cubic Co$_4$N (space group Pm-3m), +1.6% isotropic strain within the (001) plane by PBEsol → total magnetic moment per atom 1.25 Bohr magnetons per atom
orthorhombic MgMnPt$_2$ (space group Pmmm), +2.25% axial strain in the [110] direction by LDA → total magnetic moment per atom 0.00 Bohr magnetons per atom
CoIr2 (space group P-3m1) by PBEsol → total magnetic moment per atom 0.52 Bohr magnetons per atom
Hf4V2CN (space group P-3m1) by HSE06 → total magnetic moment per atom 0.51 Bohr magnetons per atom
tetragonal TiAu$_2$ (space group I4/mmm) by PBEsol → total magnetic moment per atom 0.09 Bohr magnetons per atom
hexagonal Ru$_2$Ag (space group P-6m2) by rSCAN → total magnetic moment per atom 0.19 Bohr magnetons per atom
monoclinic wolframite-type CuWO4 (space group P2/c) by r²SCAN (remark: not the ground state) → total magnetic moment per atom 0.17 Bohr magnetons per atom
tetragonal NaFeI$_4$ (space group I-4) by PBEsol → total magnetic moment per atom 0.00 Bohr magnetons per atom
MnNi (space group P4/mmm), on the lattice of MnCu by WC → total magnetic moment per atom 0.00 Bohr magnetons per atom
orthorhombic YMoO$_3$ (space group Pnma), +2.4% axial strain in the [001] direction by r²SCAN (remark: not the ground state) → total magnetic moment per atom 0.60 Bohr magnetons per atom
AlFeB2O6 (space group R-3) by LDA (remark: not the ground state) → total magnetic moment per atom 0.50 Bohr magnetons per atom
monoclinic Ti$_2$CrMn$_2$Fe (space group C2/m) by EV93 (remark: doubtful) → total magnetic moment per atom 0.51 Bohr magnetons per atom